DFT results

Ga3Rh4Co [No. 47] by r2SCAN → D_calc 10.6 g/cm³
TiLaSiO5 [No. 15] by r2SCAN+U → stiffness matrix element C11 233 GPa, stiffness matrix element C12 92.6 GPa, stiffness matrix element C13 61.7 GPa, stiffness matrix element C22 330 GPa, stiffness matrix element C23 109 GPa, stiffness matrix element C33 227 GPa